Computed values

At the LDA level, barium palladium arsenide (BaPd2As2) [C2/m, #12] (pressure: 3 GPa) (remark: doubtful: it includes the strain energy of another functional's geometry) shows an enthalpy relative to the I4/mmm structure of -27.45 meV/atom.